optB88-vdW gives zinc-blende ZnS in F-43m a VRH shear modulus G of 30.70 GPa, a Hill Young's modulus EH of 80.50 GPa, an elastic stiffness coefficient c11 of 96.34 GPa, an elastic stiffness coefficient c12 of 58.34 GPa and an elastic stiffness coefficient c44 of 42.34 GPa. In the lab, it shows a shear modulus of 31.2 GPa (β), a Young's modulus of 75 GPa (zincblende), a C11 of 106.7 GPa (zincblende), a C12 of 65.3 GPa (cubic, 293 K) and a C44 of 44.83 GPa (zinc blende).
DFT-LDA gives In3GaSe3S in P3m1 (-3% (0001) biaxial strain) a CBM effective mass of 0.10 m₀.
PW91 gives CoPtB in Ima2 (on the lattice of CoNiB) a density of states N(E) averaged over approximately EF ± 0.2 eV of 0.657 states/eV per atom.
PET-MAD-S 1.6 (machine-learned potential) gives HfSiC2 in P3m1 a formation enthalpy of -0.2 eV atom⁻¹.
SevenNet-0 (machine-learned potential) predicts that a sheet of TaSe2 (remark: without LO-TO splitting) has a maximum zone-center phonon frequency (no LO-TO splitting) of 234 cm⁻¹.
DFT (PBEsol) predicts that RuCo in P3m1 (+1.6% uniaxial strain along [0001]) has an average volume per atom of 12 Å³/atom.
DFT (PBEsol) predicts that a two-dimensional crystal of YCI (εxx = +2.25%, other strain components zero, x ∥ shortest lattice vector) has an E_vac − EF of 4.4 eV.
r2SCAN meta-GGA gives HfTiO4 in I-4m2 (-1.2% (001) biaxial strain) a directional harmonic mean hole mass ⟨1/mh*⟩⁻¹ of 2.817 m₀.